{"formula": "splitting of chemisorbed HBr into bromine and hydrogen adatoms on Mo(321) pre-covered by bromine at 7.2 atoms/nm²", "case": "surface cell area 1.11 nm²", "xc": "rev-vdW-DF2", "remark": "the saddle is mainly another motion than the bond's breaking", "breaking Br-H bond distance at the TS [Å]": 1.50, "magnitude of the imaginary frequency at the transition state in the rigid-slab approximation [cm^-1]": 502, "net Bader charge of the adsorbate at the transition state [e]": -0.06, "zero-point energy correction to the forward activation energy [eV]": -0.05}